## Al₀.₈Ga₀.₂O₁.₅/4H-SiC stack
r2SCAN with hybrid band edges results
remark: a learned potential made the glass
valence band discontinuity (barrier for holes): 2.97 eV

## SrTa–HfO₂ interface
r2SCAN with HSE06 band edges results
remark: a learned potential made the glass; doubtful
hole Schottky barrier: 4.64 eV

## IrTi–Al₂O₃ interface
r2SCAN with HSE06 band edges results
remark: a learned potential made the glass; doubtful
hole Schottky barrier: 4.35 eV

## Tc₃Si–HfSiO₄ interface
r2SCAN with HSE06 band edges results
remark: a learned potential made the glass; doubtful
hole Schottky barrier: 4.54 eV

## BeTi–HfSiO₄ interface
r2SCAN with HSE06 band edges results
remark: a learned potential made the glass; doubtful
hole Schottky barrier: 4.95 eV

## La₀.₇Ta₀.₃O₁.₈/4H-SiC stack
r2SCAN with hybrid band edges results
remark: a learned potential made the glass
valence band discontinuity (barrier for holes): 2.10 eV

## AgPt–ZrO₂ interface
r2SCAN with HSE06 band edges results
remark: a learned potential made the glass; doubtful
hole Schottky barrier: 3.41 eV

## Al₃Ta–Al₂O₃ interface
r2SCAN with HSE06 band edges results
remark: a learned potential made the glass; doubtful
hole Schottky barrier: 4.69 eV

## Pb₃Zr–Al₂O₃ interface
r2SCAN with HSE06 band edges results
remark: a learned potential made the glass; doubtful
hole Schottky barrier: 4.46 eV

## Ru(0001) contact on Bi₂Se₃(0001)
r2SCAN+rVV10 with HSE06 band edges results
remark: this method failed a lab check: a barrier's change between two metals on one substrate
hole Schottky barrier: 1.15 eV

## monolayer BiOCl on W(110)
r2SCAN+rVV10 with HSE06 band edges results
remark: the sheet didn't stay whole; this method failed a lab check: a barrier's change between two contacts, against spectra
hole Schottky barrier: 3.89 eV

## TaTc on amorphous ZrO2
r2SCAN with HSE06 band edges results
remark: a learned potential made the glass; doubtful
hole Schottky barrier: 3.90 eV

## Sn₃Ir–HfO₂ interface
r2SCAN with HSE06 band edges results
remark: a learned potential made the glass; doubtful
hole Schottky barrier: 3.73 eV

## BeHf on amorphous ZrO2
r2SCAN with HSE06 band edges results
remark: a learned potential made the glass; doubtful
hole Schottky barrier: 4.17 eV

## AlPb–SiO₂ interface
r2SCAN with HSE06 band edges results
remark: a learned potential made the glass; doubtful
hole Schottky barrier: 5.40 eV

## amorphous Al0.7La0.3O1.5 on GaN
r2SCAN with hybrid band edges results
remark: a learned potential made the glass
valence band discontinuity (barrier for holes): 0.891 eV

## amorphous La2Sn2O7 on GaN
r2SCAN with hybrid band edges results
remark: a learned potential made the glass
valence band discontinuity (barrier for holes): 1.21 eV

## Hf₀.₆Tb₀.₄O₁.₈/4H-SiC stack
r2SCAN with hybrid band edges results
remark: a learned potential made the glass; 4f levels left out
valence band discontinuity (barrier for holes): 2.29 eV

## monolayer Bi2Te3 on HfN(100)
r2SCAN+rVV10 with HSE06 band edges results
remark: this method failed a lab check: a barrier's change between two contacts, against spectra
hole Schottky barrier: 1.72 eV

## Ti(0001) contact to single-layer Bi₂Te₃
r2SCAN+rVV10 with HSE06 band edges results
remark: the sheet didn't stay whole; this method failed a lab check: a barrier's change between two contacts, against spectra
hole Schottky barrier: 1.58 eV

## AgZr–ZrO₂ interface
r2SCAN with HSE06 band edges results
remark: a learned potential made the glass; doubtful
hole Schottky barrier: 4.19 eV

## Ta3In on amorphous HfO2
r2SCAN with HSE06 band edges results
remark: a learned potential made the glass; doubtful
hole Schottky barrier: 3.99 eV

## IrZr–Al₂O₃ interface
r2SCAN with HSE06 band edges results
remark: a learned potential made the glass; doubtful
hole Schottky barrier: 4.66 eV

## CoSi(100) contact on BiF₃(010)
r2SCAN+rVV10 with HSE06 band edges results
remark: this method failed a lab check: a barrier's change between two metals on one substrate
hole Schottky barrier: 4.20 eV

## CdNb on amorphous Al2O3
r2SCAN with HSE06 band edges results
remark: a learned potential made the glass; doubtful
hole Schottky barrier: 4.52 eV

## BeMg–HfO₂ interface
r2SCAN with HSE06 band edges results
remark: a learned potential made the glass; doubtful
hole Schottky barrier: 4.62 eV

## ReTi–Al₂O₃ interface
r2SCAN with HSE06 band edges results
remark: a learned potential made the glass; doubtful
hole Schottky barrier: 4.47 eV

## Ta₀.₈Ba₀.₂O₂.₂/GaN stack
r2SCAN with hybrid band edges results
remark: a learned potential made the glass
valence band discontinuity (barrier for holes): 1.10 eV

## NbZr–HfO₂ interface
r2SCAN with HSE06 band edges results
remark: a learned potential made the glass; doubtful
hole Schottky barrier: 4.20 eV

## Hf₃Mo–ZrO₂ interface
r2SCAN with HSE06 band edges results
remark: a learned potential made the glass; doubtful
hole Schottky barrier: 4.25 eV

## Pt₃Au–SiO₂ interface
r2SCAN with HSE06 band edges results
remark: a learned potential made the glass; doubtful
hole Schottky barrier: 4.12 eV

## InLu on amorphous Al2O3
r2SCAN with HSE06 band edges results
remark: a learned potential made the glass; doubtful
hole Schottky barrier: 4.88 eV